First-principles data

MACE-MPA-0 (machine-learned potential) gives a neutral Sc vacancy (V_Sc) (site 2 of 2) in Sc2InGaO6 [R3, No. 146] (40-atom cell, from the pure elements) a defect formation energy of 12.39 eV.